Computed values

Calculations on ordered SnTe0.5S0.5 (R-3m, #166) with r2SCAN+rVV10 yield a formation energy of -0.33 eV per atom.
With r2SCAN+rVV10, we obtain for Cs2Pb2BrCl5 (Amm2, #38) a formation energy of -1.76 eV per atom.
With r2SCAN, we obtain for Cu2HfTeSe2 (C2/m) a formation energy of -0.73 eV per atom.
Calculations on SrGeOS (Pbcm, #57) with r2SCAN yield a formation energy of -1.84 eV per atom.
With r2SCAN, we obtain for ErAuIn (P-62m, #189) a formation energy of -0.87 eV per atom.
With r2SCAN, we obtain for Sc2HfGa5 (I4mm, #107) a formation energy of -0.55 eV per atom.
With r2SCAN+U, we obtain for Li3MnF5 (P-1, #2) a formation energy of -3.05 eV per atom.
Calculations on CmFe2AsN (Cmcm, #63) with r2SCAN yield a formation energy of -0.72 eV per atom.